Calculated properties

crystal & symmetry & case & functional & remark & result \\
\hline
Co2Pt3Ni & C2/m & -0.5% biaxial strain in the (001) plane & EAM (force field) & - & energy difference ΔE with respect to the unstrained lattice 0.432 meV/atom; mean in-plane normal stress in the tension-positive convention -1.088 GPa \\
ordered Sn0.5Si0.5O2 & P2 & - & PBEsol & - & calculated minimum direct band gap 2.202 eV \\
ScTaO4 & P-4m2 & - & r2SCAN & doubtful: it includes the strain energy of another functional's geometry & E_form -3.35 eV per atom \\
Na4FeO3 & Cc & ferromagnetic order & WC & - & max. atomic spin moment ms 3.034 Bohr magnetons \\